{"formula": "fluorinated monoclinic HfO2(-111), with 18.3 F per nm²", "case": "surface F atom (bonded to Hf, and to Mo of the adsorbate; level with the adsorbate-free surface's top heavy atom) beside intact adsorbed MoOCl4, coverage 0.76 per nm²", "xc": "r2SCAN ΔSCF on r2SCAN+rVV10 geometries", "remark": "its lab check passed, but had no case like this; the surface is metastable, as it has a lower form", "F 1s BE (vs. E_vac of the adsorbate-free surface, one-point calibration to experiment) [eV]": 691.34}